calcium aluminum niobium oxide (Ca2AlNbO6) in P21/c, monoclinic by r²SCAN shifted to the HSE06 gap -> refractive index at long wavelengths 2.03, electronic permittivity 4.13, refractive index at 589 nm 2.08, birefringence at long wavelengths 0.011, birefringence at 589 nm 0.012, Abbe number 31
manganese protactinium plutonium oxide (MnPaPu2O8) in P-1, triclinic by r²SCAN shifted to the HSE06 gap -> refractive index at long wavelengths 2.31, electronic permittivity 5.36, refractive index at 589 nm 2.43, birefringence at long wavelengths 0.197, birefringence at 589 nm 0.234, onset of direct absorption at 1 per μm 2.87 eV